{"compound": "YAl₃N₄", "space_group": "No. 26", "system": "substitutional Be impurity at the Al site (BeAl)", "method": "r²SCAN, against HSE06's band edges", "donor level below the CBM [eV]": 2.69, "acceptor ionization energy [eV]": 1.40, "distance of the deepest charge transition level from the closer band edge [eV]": 1.40}
{"compound": "Mg₂TlSn₂As₅", "space_group": "No. 5", "system": "substitutional Ge impurity at the Tl site (GeTl)", "method": "a hydrogen-like model (on r²SCAN's band mass)", "remark": "a hydrogen-like estimate", "donor level below the CBM [eV]": 0.01, "distance of the deepest charge transition level from the closer band edge [eV]": 0.01}
{"compound": "Si (silicon)", "system": "H at an interstitial site (Hᵢ)", "method": "r²SCAN, against HSE06's band edges", "donor level below the CBM [eV]": 0.30, "acceptor ionization energy [eV]": 0.84, "distance of the deepest charge transition level from the closer band edge [eV]": 0.30, "defect formation energy of interstitial hydrogen in the +1 charge state for EF at the top of the valence band [eV]": 1.50}
{"compound": "Sc₃O₄F", "space_group": "No. 9", "system": "H at an interstitial site (Hᵢ)", "method": "r²SCAN, against HSE06's band edges", "donor level below the CBM [eV]": 1.67, "distance of the deepest charge transition level from the closer band edge [eV]": 1.67, "acceptor ionization energy [eV]": 4.04, "E_f(H_i⁺) at the VBM referenced to H₂(g) [eV]": -2.14}
{"compound": "HfSnO₄", "space_group": "No. 65", "system": "H at an interstitial site (Hᵢ)", "method": "r²SCAN, against HSE06's band edges", "donor level below the CBM [eV]": 0.02, "distance of the deepest charge transition level from the closer band edge [eV]": 0.02, "E_f(H_i⁺) at the VBM referenced to H₂(g) [eV]": -1.88}
{"compound": "La3Al2Se7", "space_group": "P3", "system": "Se vacancy", "method": "r²SCAN+rVV10, against HSE06's band edges", "donor level below the CBM [eV]": 1.31, "acceptor ionization energy [eV]": 1.52, "distance of the deepest charge transition level from the closer band edge [eV]": 0.69}
{"compound": "Cd₃W₄Se₈Cl₆", "space_group": "No. 149", "system": "H at an interstitial site (Hᵢ)", "method": "r²SCAN+rVV10, against HSE06's band edges", "donor level below the CBM [eV]": 0.95, "acceptor ionization energy [eV]": 1.08, "distance of the deepest charge transition level from the closer band edge [eV]": 0.95, "defect formation energy of interstitial hydrogen in the +1 charge state for EF at the top of the valence band [eV]": 0.70}
{"compound": "monoclinic yttrium oxytungstate", "system": "manganese atom occupying an yttrium lattice site", "method": "r²SCAN, against HSE06's band edges", "donor level below the CBM [eV]": 2.67, "depth of the deepest Mn level [eV]": 2.17, "acceptor ionization energy [eV]": 2.77}
{"compound": "La₂Pt₂O₅", "space_group": "No. 84", "system": "substitutional N impurity at the O site (NO)", "method": "r²SCAN, against HSE06's band edges", "donor level below the CBM [eV]": 2.68, "acceptor ionization energy [eV]": 1.51, "distance of the deepest charge transition level from the closer band edge [eV]": 1.51, "peak position of the acceptor luminescence band [eV]": 1.26, "classical energy barrier to non-radiative capture at the defect [eV]": 0.81}
{"compound": "BaHfV₂O₈", "space_group": "No. 12", "system": "H at an interstitial site (Hᵢ)", "method": "r²SCAN, against HSE06's band edges", "donor level below the CBM [eV]": 1.02, "distance of the deepest charge transition level from the closer band edge [eV]": 1.02, "E_f(H_i⁺) at the VBM referenced to H₂(g) [eV]": -2.47}
{"compound": "LiTaO2", "space_group": "P63/mmc", "system": "interstitial H", "method": "r²SCAN, against HSE06's band edges", "donor level below the CBM [eV]": 0.93, "acceptor ionization energy [eV]": 1.77, "distance of the deepest charge transition level from the closer band edge [eV]": 0.93, "defect formation energy of interstitial hydrogen in the +1 charge state for EF at the top of the valence band [eV]": 1.41}
{"compound": "Ca2AlTaO6", "space_group": "P21/c", "system": "interstitial Cu", "method": "r²SCAN, against HSE06's band edges", "donor level below the CBM [eV]": 0.59, "acceptor ionization energy [eV]": 5.49, "distance of the deepest charge transition level from the closer band edge [eV]": 2.32}
{"compound": "CuBS₂", "space_group": "No. 36", "system": "H at an interstitial site (Hᵢ)", "method": "r²SCAN+rVV10, against HSE06's band edges", "donor level below the CBM [eV]": 0.89}
{"compound": "Hf2GeSiO8", "space_group": "I-4", "system": "interstitial Na", "method": "r²SCAN, against HSE06's band edges", "donor level below the CBM [eV]": 1.62, "acceptor ionization energy [eV]": 4.84, "distance of the deepest charge transition level from the closer band edge [eV]": 1.62}
{"compound": "CuHgTeBr", "space_group": "Pmma", "system": "interstitial H", "method": "r²SCAN, against HSE06's band edges", "donor level below the CBM [eV]": 1.03, "acceptor ionization energy [eV]": 0.75, "distance of the deepest charge transition level from the closer band edge [eV]": 0.75, "defect formation energy of interstitial hydrogen in the +1 charge state for EF at the top of the valence band [eV]": 0.90}
{"compound": "Li₄Ca₂Cu₆As₄S₁₃", "space_group": "No. 121", "system": "substitutional Ni impurity at the Cu site (NiCu)", "method": "r²SCAN, against HSE06's band edges", "donor level below the CBM [eV]": 1.73, "acceptor ionization energy [eV]": 1.70, "distance of the deepest charge transition level from the closer band edge [eV]": 0.63, "peak position of the acceptor luminescence band [eV]": 1.27, "classical energy barrier to non-radiative capture at the defect [eV]": 0.94}